First-principles data

Q: What does DFT-r2SCAN give for the Ta4Ga2N(100) surface (Pbam, No. 55) (10.8 Å film)?
A: The E_vac − E_F is 4.4 eV.